Computed values

a shorted capacitor of wurtzite Al0.67Sc0.33N (0001) between Mo(110) electrodes, 8 cation planes thick, ordered alloy with zigzag chains of the rarer cation, bcc Mo strained to fit the film, abrupt single-domain model, with Pt in place of the metal of the electrode's first plane at its top interface, polarized away from the top interface / PBEsol on r2SCAN+rVV10 geometries (remark: not checked against measurements; an electrode reconstructed) / shift of the top interface's electron barrier from the unmodified interface's: 0.72 eV
short-circuited Ru(0001)/Pca2_1-Hf0.5Zr0.5O2(111)/Ru(0001) heterostructure, 6 cation planes, ordered alloy, hcp Ru strained to fit the film, single-domain abrupt model, P vs cubic fluorite, top-interface electrode layer of Pt instead of Ru, P↑ toward the top / RPBE on r2SCAN+rVV10 geometries (remark: not checked against measurements) / shift of the top interface's electron barrier from the unmodified interface's: 0.07 eV